* KLiPO3F·H2O (space group P2_1/c, No. 14), T = 300 K: DFT (r2SCAN) median mean free path of heat-carrying phonons 6.4 nm, thermal-conductivity-weighted median phonon lifetime 2.6 ps
* Cs2B12H12 (space group Fm-3), at 300 K: DFT (r2SCAN) median mean free path of heat-carrying phonons 35 nm, thermal-conductivity-weighted median phonon lifetime 20 ps
* CrVMoO7 (space group P-1), at 600 K: r2SCAN+U median mean free path of heat-carrying phonons 2.7 nm, thermal-conductivity-weighted median phonon lifetime 1.3 ps
* YCu7O12 (space group Im-3), at 600 K: DFT (r2SCAN) median mean free path of heat-carrying phonons 32 nm, median velocity of the phonons responsible for heat conduction 3.8 km s⁻¹, thermal-conductivity-weighted median phonon lifetime 7.3 ps
* O6 Rh1 Sr2 Zn1 (space group P2_1/c, No. 14), T = 300 K: DFT (r2SCAN) median mean free path of heat-carrying phonons 6.8 nm, median velocity of the phonons responsible for heat conduction 2.6 km s⁻¹, thermal-conductivity-weighted median phonon lifetime 2.9 ps
* Ca3Ga2Ge3O12 (space group Ia-3d), at 600 K: DFT (r2SCAN) median mean free path of heat-carrying phonons 30 nm, median velocity of the phonons responsible for heat conduction 3.9 km s⁻¹, thermal-conductivity-weighted median phonon lifetime 7.7 ps
* MgSeO3·2H2O (space group P21/c), at 300 K: DFT (r2SCAN) median mean free path of heat-carrying phonons 23 nm, thermal-conductivity-weighted median phonon lifetime 6.5 ps
* In1 N1, T = 300 K: DFT (r2SCAN) median mean free path of heat-carrying phonons 270 nm, median velocity of the phonons responsible for heat conduction 2.7 km s⁻¹, thermal-conductivity-weighted median phonon lifetime 75 ps
* quadruple perovskite DyCu3Fe4O12, T = 600 K: r2SCAN+U median mean free path of heat-carrying phonons 1.8 nm, median velocity of the phonons responsible for heat conduction 2.9 km s⁻¹, thermal-conductivity-weighted median phonon lifetime 0.62 ps
* quadruple perovskite HoCu3Fe4O12, T = 300 K: r2SCAN+U median mean free path of heat-carrying phonons 2.4 nm, median velocity of the phonons responsible for heat conduction 2.6 km s⁻¹, thermal-conductivity-weighted median phonon lifetime 0.95 ps
* Ga2Al2Sb2O9 (space group Pbam), at 600 K: DFT (r2SCAN) median mean free path of heat-carrying phonons 13 nm, thermal-conductivity-weighted median phonon lifetime 3.8 ps
* B2 Co1 O6 Sr2 (space group C2/m, No. 12), T = 300 K: r2SCAN+U median mean free path of heat-carrying phonons 14 nm, median velocity of the phonons responsible for heat conduction 2.8 km s⁻¹, thermal-conductivity-weighted median phonon lifetime 4.2 ps
* Ca1 Mn1 O12 P4 (space group C2/c, No. 15), T = 300 K: r2SCAN+U median mean free path of heat-carrying phonons 3.0 nm, thermal-conductivity-weighted median phonon lifetime 1.9 ps
* Cu1 O6 V2 (space group C2/c, No. 15), T = 300 K: DFT (r2SCAN) median mean free path of heat-carrying phonons 4.5 nm, thermal-conductivity-weighted median phonon lifetime 1.9 ps
* C2 I1 La1 O6 (space group C2/c, No. 15), T = 300 K: DFT (r2SCAN) median mean free path of heat-carrying phonons 18 nm, thermal-conductivity-weighted median phonon lifetime 6.4 ps
* Y3Ga5O12 (space group Ia-3d), at 300 K: DFT (r2SCAN) median mean free path of heat-carrying phonons 110 nm, median velocity of the phonons responsible for heat conduction 3.7 km s⁻¹, thermal-conductivity-weighted median phonon lifetime 32 ps